formula & symmetry & functional & result \\
\hline
EuIn & P4/mmm & DFT (r2SCAN) & magnitude of the In quadrupole coupling constant 1.86 MHz; max. NQR freq. (In) 0.310 MHz \\
ZrTi4N2 & R-3m & DFT (r2SCAN) & magnitude of the N quadrupole coupling constant 0.048 MHz; max. NQR freq. (N) 0.036 MHz \\
C32H16Cl2GeN8 & P-1 & r²SCAN+rVV10 & magnitude of the Cl quadrupole coupling constant 32.6 MHz; max. NQR freq. (Cl) 16.3 MHz \\
Ca3LaBi3 & P213 & r²SCAN+rVV10 & magnitude of the Bi quadrupole coupling constant 167 MHz; max. NQR freq. (Bi) 26.1 MHz \\
ErRuGe & Pnma & DFT (r2SCAN) & magnitude of the Ge quadrupole coupling constant 27.8 MHz; max. NQR freq. (Ge) 4.62 MHz \\
Mg4PdZn & I422 & DFT (r2SCAN) & magnitude of the Pd quadrupole coupling constant 93.8 MHz; max. NQR freq. (Pd) 28.1 MHz; electric field gradient Vzz at Zn -6.52 ×10²¹ V/m²; Zn-site field-gradient asymmetry parameter 0.00; magnitude of the Zn quadrupole coupling constant 19.2 MHz; max. NQR freq. (Zn) 5.77 MHz \\
TiNb2Ge6 & C222 & DFT (r2SCAN) & magnitude of the Nb quadrupole coupling constant 12.3 MHz; max. NQR freq. (Nb) 1.89 MHz \\
Mg3Ga2Al2 & Immm & DFT (r2SCAN) & magnitude of the Al quadrupole coupling constant 4.92 MHz; max. NQR freq. (Al) 1.43 MHz \\
Ca2HfVO6 & C2/m & r²SCAN+U & magnitude of the Hf quadrupole coupling constant 879 MHz; max. NQR freq. (Hf) 178 MHz; electric field gradient Vzz at V 6.87 ×10²¹ V/m²; V-site field-gradient asymmetry parameter 0.04; magnitude of the V quadrupole coupling constant 8.63 MHz; max. NQR freq. (V) 1.85 MHz \\
Ba2CuZrTe5 & Cmc21 & r²SCAN+rVV10 & magnitude of the Zr quadrupole coupling constant 22.3 MHz; max. NQR freq. (Zr) 6.68 MHz \\
Zr2TiAl3 & P63/mmc & DFT (r2SCAN) & magnitude of the Ti quadrupole coupling constant 20.6 MHz; max. NQR freq. (Ti) 4.41 MHz; electric field gradient Vzz at Al -2.23 ×10²¹ V/m²; Al-site field-gradient asymmetry parameter 0.43; magnitude of the Al quadrupole coupling constant 7.91 MHz; max. NQR freq. (Al) 2.30 MHz \\
Ba2InGeSe5 & Cmc21 & r²SCAN+rVV10 & magnitude of the Ge quadrupole coupling constant 43.1 MHz; max. NQR freq. (Ge) 7.18 MHz \\
BaLaAl2Ge & Cmcm & DFT (r2SCAN) & magnitude of the La quadrupole coupling constant 18.1 MHz; max. NQR freq. (La) 3.86 MHz; electric field gradient Vzz at Ge -3.44 ×10²¹ V/m²; Ge-site field-gradient asymmetry parameter 0.14; magnitude of the Ge quadrupole coupling constant 16.3 MHz; max. NQR freq. (Ge) 2.71 MHz \\
MnNi2Zn2 & C2/m & DFT (r2SCAN) & magnitude of the Ni quadrupole coupling constant 3.21 MHz; max. NQR freq. (Ni) 1.70 MHz; electric field gradient Vzz at Zn -1.54 ×10²¹ V/m²; Zn-site field-gradient asymmetry parameter 0.49; magnitude of the Zn quadrupole coupling constant 4.55 MHz; max. NQR freq. (Zn) 1.31 MHz \\
C12H9BrCl3NO & P-1 & r²SCAN+rVV10 & magnitude of the N quadrupole coupling constant 3.85 MHz; max. NQR freq. (N) 3.15 MHz; electric field gradient Vzz at Br 72.6 ×10²¹ V/m²; Br-site field-gradient asymmetry parameter 0.07; magnitude of the Br quadrupole coupling constant 542 MHz; max. NQR freq. (Br) 271 MHz \\
Sc3Co2In & P4/mmm & DFT (r2SCAN) & magnitude of the In quadrupole coupling constant 144 MHz; max. NQR freq. (In) 24.0 MHz \\
MgZrRh & P4/nmm & DFT (r2SCAN) & magnitude of the Zr quadrupole coupling constant 16.2 MHz; max. NQR freq. (Zr) 4.86 MHz; electric field gradient Vzz at Rh -5.16 ×10²¹ V/m²; Rh-site field-gradient asymmetry parameter 0.00 \\
SrLaRh & P3m1 & r²SCAN+rVV10 & magnitude of the La quadrupole coupling constant 4.26 MHz; max. NQR freq. (La) 0.912 MHz; electric field gradient Vzz at Rh -1.45 ×10²¹ V/m²; Rh-site field-gradient asymmetry parameter 0.00 \\
ScMoN2 & R-3m & DFT (r2SCAN) & magnitude of the Mo quadrupole coupling constant 1.96 MHz; max. NQR freq. (Mo) 0.582 MHz; electric field gradient Vzz at N -0.24 ×10²¹ V/m²; N-site field-gradient asymmetry parameter 0.18; magnitude of the N quadrupole coupling constant 0.117 MHz; max. NQR freq. (N) 0.093 MHz \\
LaZr2F11 & Ibam & DFT (r2SCAN) & magnitude of the Zr quadrupole coupling constant 27.3 MHz; max. NQR freq. (Zr) 7.99 MHz \\
ThNi2Ge2 & I4/mmm & DFT (r2SCAN) & magnitude of the Ni quadrupole coupling constant 2.35 MHz; max. NQR freq. (Ni) 1.18 MHz; electric field gradient Vzz at Ge 8.30 ×10²¹ V/m²; Ge-site field-gradient asymmetry parameter 0.00; magnitude of the Ge quadrupole coupling constant 39.3 MHz; max. NQR freq. (Ge) 6.56 MHz \\
Ni2InSbO6 & R3 & r²SCAN+U & magnitude of the Sb quadrupole coupling constant 24.8 MHz; max. NQR freq. (Sb) 7.45 MHz \\
GaHfTe & P4/nmm & DFT (r2SCAN) & magnitude of the Hf quadrupole coupling constant 171 MHz; max. NQR freq. (Hf) 36.5 MHz; electric field gradient Vzz at Te 7.47 ×10²¹ V/m²; Te-site field-gradient asymmetry parameter 0.00 \\
CaPt7Bi2P2 & I4/mmm & DFT (r2SCAN) & magnitude of the Bi quadrupole coupling constant 239 MHz; max. NQR freq. (Bi) 39.9 MHz; electric field gradient Vzz at P -2.65 ×10²¹ V/m²; P-site field-gradient asymmetry parameter 0.00 \\
BaSrZnN2 & I4mm & DFT (r2SCAN) & magnitude of the Sr quadrupole coupling constant 46.2 MHz; max. NQR freq. (Sr) 7.71 MHz; electric field gradient Vzz at Zn -20.6 ×10²¹ V/m²; Zn-site field-gradient asymmetry parameter 0.00; magnitude of the Zn quadrupole coupling constant 60.7 MHz; max. NQR freq. (Zn) 18.2 MHz \\
Cs2CuF8 & C2/m & DFT (r2SCAN) & magnitude of the Cu quadrupole coupling constant 79.5 MHz; max. NQR freq. (Cu) 39.7 MHz \\
LiSb3O4Br2 & Amm2 & DFT (r2SCAN) & magnitude of the O quadrupole coupling constant 4.19 MHz; max. NQR freq. (O) 1.24 MHz \\
Rb2IrBr2F4 & I4/mmm & DFT (r2SCAN) & magnitude of the Br quadrupole coupling constant 334 MHz; max. NQR freq. (Br) 167 MHz; electric field gradient Vzz at F 15.8 ×10²¹ V/m²; F-site field-gradient asymmetry parameter 0.54 \\
BaLa2Ir & R-3m & DFT (r2SCAN) & magnitude of the La quadrupole coupling constant 18.9 MHz; max. NQR freq. (La) 4.05 MHz \\
Cs2Mg3GeAs4 & C222 & r²SCAN+rVV10 & magnitude of the Ge quadrupole coupling constant 2.88 MHz; max. NQR freq. (Ge) 0.480 MHz; electric field gradient Vzz at As 21.9 ×10²¹ V/m²; As-site field-gradient asymmetry parameter 0.25; magnitude of the As quadrupole coupling constant 164 MHz; max. NQR freq. (As) 83.0 MHz \\
Sr4BiNTe & I4mm & r²SCAN+rVV10 & magnitude of the N quadrupole coupling constant 0.996 MHz; max. NQR freq. (N) 0.747 MHz; electric field gradient Vzz at Te -6.49 ×10²¹ V/m²; Te-site field-gradient asymmetry parameter 0.00 \\
Sr2Pt2Ga & C2/c & DFT (r2SCAN) & magnitude of the Ga quadrupole coupling constant 17.0 MHz; max. NQR freq. (Ga) 8.58 MHz \\